First-principles data

At the r2SCAN level, ordered Al0.25In0.5Ga0.25Te0.75Se0.25 [Immm, orthorhombic] (remark: doubtful: the cell and its end members may not have kept one structure) shows an E_mix (ref. In3GaTe3Se and Al3GaTe3Se, both Immm) of 22.05 meV per atom.

According to PBEsol, ordered Al0.5In0.25Ga0.25Te0.75Se0.25 [Immm, orthorhombic] (remark: doubtful: the cell and its end members may not have kept one structure) has an E_mix (ref. In3GaTe3Se and Al3GaTe3Se, both Immm) of 16.88 meV per atom.